| formula | symmetry | method | result |
|---|---|---|---|
| Ca-Al compound Ca2Al3 | Immm, No. 71 | r²SCAN | D(E) averaged from about 0.2 eV below to about 0.2 eV above E_F 0.543 states/eV per atom; directionally averaged bare plasma frequency 4.915 eV; direction-averaged ρλ 14.89 10⁻¹⁶ Ω m² |
| yttrium titanium aluminum carbide (Y2TiAlC) | P4/mmm, No. 123 | PBEsol+DMFT | maximum long-time d-shell magnetic moment in the paramagnetic phase 0.411 Bohr magnetons; largest instantaneous d-shell magnetic moment 1.597 Bohr magnetons; quasiparticle mass enhancement 1.284 |